Crystal	Space group	Method	Result
In<sub>2</sub>CrNpO<sub>8</sub> (indium chromium neptunium oxide)	Cmmm	r²SCAN shifted to the HSE06 gap	n<sub>a</sub>(589 nm) 2.51; refractive index along the b axis at 589 nm 2.10; refractive index along the c axis at 589 nm 2.43
C<sub>24</sub>H<sub>32</sub>Br<sub>6</sub>N<sub>4</sub>Pb	P-1	r²SCAN+rVV10	formation enthalpy -0.21 eV/atom
ordered Sr<sub>2.5</sub>Ca<sub>0.5</sub>Zn<sub>2</sub>	P4/mmm	r²SCAN	electronic DOS at the Fermi energy 0.77 per eV per atom
CdC4O4·2H2O	P21/c	r²SCAN+rVV10	formation enthalpy -0.87 eV/atom
Mg-Fe-Rh-Pd compound MgFeRhPd	F-43m	r²SCAN	shortest Fe–Rh bond length 2.65 Å; shortest Mg–Pd bond length 2.65 Å; shortest Mg–Rh bond length 2.65 Å
9R-barium manganite	R-3m	r²SCAN + spin-orbit coupling	magnetic anisotropy energy density -0.20 MJ/m³; MCA energy -0.082 meV per magnetic atom
V-Mn-Fe compound V<sub>6</sub>MnFe<sub>5</sub>	Immm	r²SCAN	saturation magnetic polarisation J<sub>s</sub> 0.32 T; Fermi-level spin polarization 38 %
Ir2ZrGe	Cmcm	r²SCAN	volume-specific absorption cross-section σ<sub>abs</sub>/V of a small sphere in H₂O (400–700 nm) 11 μm²/μm³; volume-specific absorption cross-section σ<sub>abs</sub>/V of a small sphere in H₂O (700–1350 nm) 4.6 μm²/μm³
Ca<sub>2</sub>Pd<sub>3</sub>Al<sub>4</sub>Si (calcium palladium aluminum silicide)	P-4m2	r²SCAN	mass per unit volume 4.74 g/cm^3
PbSb2O6-type manganese antimonate	-	r²SCAN+U shifted to the HSE06 gap	threshold energy for direct absorption of 1 per micrometer 3.92 eV; calculated absorption edge offset above E<sub>g</sub> 0.93 eV; threshold energy for direct absorption of 10 per micrometer 4.75 eV; α<sub>dir</sub>(589 nm) 0.00 per μm; photovoltaic efficiency limit of a 0.5 μm film from direct optical transitions 1.1 %
La-Ru-Au compound La<sub>4</sub>RuAu<sub>3</sub>	P4/mmm	r²SCAN	calculated band gap with SOC 0.00 eV
CsMgCrCl<sub>6</sub> (cesium magnesium chromium chloride)	P312	r²SCAN+U+rVV10	saturation magnetic polarisation J<sub>s</sub> 0.13 T
strontium tetrachloroaluminate	P2/c	r²SCAN+rVV10	ratio of bulk modulus to shear modulus 2.46; longitudinal acoustic velocity 3.15 km s⁻¹; v<sub>t</sub> 1.62 km s⁻¹; Debye sound velocity v<sub>D</sub> 1.81 km s⁻¹; θ<sub>Debye</sub> 179 K; minimum phonon thermal conductivity 0.39 W/m·K
Cu-Ag-Zn compound CuAgZn<sub>6</sub>	Pmm2	r²SCAN	formation enthalpy -0.05 eV/atom
LiTi<sub>3</sub>N<sub>4</sub> (lithium titanium nitride)	Cmmm	r²SCAN	shortest Ti–N bond length 2.05 Å; shortest Li–N bond length 2.10 Å
F<sub>12</sub>ORb<sub>2</sub>Zr<sub>3</sub>	R-3m	r²SCAN	shortest Zr–F bond length 1.99 Å; shortest Zr–O bond length 2.07 Å; shortest Rb–F bond length 2.72 Å
Cr-Fe-Al compound CrFe<sub>4</sub>Al<sub>3</sub>	P4/mmm	r²SCAN	average volume per atom 12.2 Å3/atom
SrNi<sub>6</sub>As<sub>2</sub> (strontium nickel arsenide)	P4/mmm	r²SCAN	unscreened Drude plasma energy 3.36 eV; minimum principal-axis bare plasma energy ħω_p,min 2.87 eV; lowest plasmon energy 14.35 eV; LSPR quality factor −ε′/ε″ (λ = 633 nm) 0.53; solar-weighted absorptance of an optically thick sample 39 %; visible transmittance T<sub>vis</sub> at a film thickness of 10 nm 35 %
MoRuB (molybdenum ruthenium boride)	Pnma	r²SCAN	principal EFG component V<sub>zz</sub> at the Mo site 5.21 ×10²¹ V/m²; electric field gradient asymmetry η at the molybdenum nucleus 0.55; Mo quadrupolar coupling constant C<sub>Q</sub> (absolute value) 2.77 MHz; highest NQR transition frequency for Mo 0.789 MHz; principal EFG component V<sub>zz</sub> at the Ru site -8.75 ×10²¹ V/m²; electric field gradient asymmetry η at the ruthenium nucleus 0.39
La-Sc-Zn compound LaSc<sub>5</sub>Zn<sub>4</sub>	P4/mmm	r²SCAN	zinc 3d occupation number per atom 9.9; DOS-weighted average of E − E<sub>F</sub> over occupied Zn 3d states -7.21 eV
Rb<sub>2</sub>Mg<sub>2</sub>O<sub>3</sub> (rubidium magnesium oxide)	P2<sub>1</sub>/c	r²SCAN	electron band mass 0.37 m_0
Ni-Pd-Sn compound NiPd<sub>2</sub>Sn<sub>4</sub>	C2/m	r²SCAN	imaginary part of the interband dielectric function at 0.5 eV 68; imaginary part of the interband dielectric function at 0.75 eV 59; imaginary part of the interband dielectric function at 1 eV 40; imaginary part of the interband dielectric function at 1.25 eV 32; imaginary part of the interband dielectric function at 1.5 eV 25; imaginary part of the interband dielectric function at 2 eV 24
Ba-Ag-In compound Ba<sub>3</sub>Ag<sub>3</sub>In<sub>8</sub>	Immm	r²SCAN	width of the photon-energy range with hyperbolic dispersion 0.00 eV; interband ε<sub>2</sub> averaged over 800–2500 nm 37
Ta<sub>3</sub>As (tantalum arsenide)	I-4	r²SCAN	plasma frequency ω<sub>p</sub> 1.81 eV; square root of the mean-square Fermi velocity 2.12 ×10⁵ m/s; ρ<sub>0λ</sub> product 34.9 ×10⁻¹⁶ Ω m²; minimum plasma frequency 1.62 eV; max. plasma freq. 2.15 eV; product of bulk resistivity and mean free path (ρ<sub>0λ</sub>) along the optimal axis 28.3 ×10⁻¹⁶ Ω m²
La-Zn-In compound La<sub>3</sub>Zn<sub>2</sub>In	Cmmm	r²SCAN	principal EFG component V<sub>zz</sub> at the Zn site -0.40 ×10²¹ V/m²; electric field gradient asymmetry η at the zinc nucleus 0.67; Zn quadrupolar coupling constant C<sub>Q</sub> (absolute value) 1.19 MHz; highest NQR transition frequency for Zn 0.333 MHz; principal EFG component V<sub>zz</sub> at the In site -3.81 ×10²¹ V/m²; electric field gradient asymmetry η at the indium nucleus 0.82
NaZnCrF6	P-31c	r²SCAN+U	electron effective mass m<sub>n</sub>* (density of states) 23 m_0; 300 K effective density of conduction-band states N<sub>C</sub> 2.7e+21 cm⁻³; gap to the next-higher conduction band in the same spin channel 0.00 eV; absolute energy difference between the majority- and minority-spin conduction band edges 0.67 eV; hole effective mass m<sub>p</sub>* 28 m_0; hole density-of-states effective mass 22 m_0
PdAlO<sub>2</sub> (palladium aluminum oxide)	R-3m	r²SCAN	unscreened Drude plasma energy 4.05 eV; minimum principal-axis bare plasma energy ħω_p,min 1.07 eV; lowest plasmon energy 3.23 eV; interband absorption edge 0.54 eV; energy width of the transparent range above the plasmon 0.32 eV; solar-weighted absorptance of an optically thick sample 58 %
HLa<sub>2</sub>NTe	I-4m2	r²SCAN	shear modulus μ 34.7 GPa; elastic modulus (E) 88.8 GPa; Poisson's ratio 0.28; mass per unit volume 6.34 g/cm^3; inverse volume compressibility 66.1 GPa; universal elastic anisotropy index 0.42
ordered Cs<sub>0.5</sub>K<sub>0.5</sub>InI<sub>4</sub>	R-3	r²SCAN+rVV10	mean Bader charge on cesium atoms 0.86 e; mean Bader charge on potassium atoms 0.84 e; mean Bader charge on indium atoms 1.15 e; mean Bader charge on iodine atoms -0.50 e
Ca2PdPt3Sb4	P-4m2	r²SCAN	formation enthalpy -0.78 eV/atom
Br<sub>4</sub>Cl<sub>3</sub>Nb<sub>3</sub>Se	P3m1	r²SCAN+rVV10	niobium 4d occupation number per atom 4.0; niobium 4d band centre (filled states only, valence band top at zero) -2.60 eV; selenium 4p occupation number per atom 4.2; selenium 4p band centre (filled states only, valence band top at zero) -2.68 eV; bromine 4p occupation number per atom 5.3; bromine 4p band centre (filled states only, valence band top at zero) -3.21 eV
Hf-Mn-Cu compound Hf<sub>4</sub>MnCu	P4/mmm	r²SCAN	size of the spin moment per manganese atom with spin-orbit interaction included 3.74 μB; total spin magnetization with SOC 3.58 μB per formula unit